r2SCAN+rVV10 run on freestanding (111)-oriented Hf₀.₅Zr₀.₅O₂ thin film 10 cation layers thick, cut from the ferroelectric orthorhombic Pca2_1 phase, polar axis along c, alternating Hf and Zr planes, clean surfaces (remark: not checked against measurements) finished: vertical distance from cation layer 7 to cation layer 8, counted from the surface with positive bound charge = 2.965 Å, vertical distance from cation layer 8 to cation layer 9, counted from the surface with positive bound charge = 2.961 Å, vertical distance from cation layer 9 to cation layer 10, counted from the surface with positive bound charge = 2.951 Å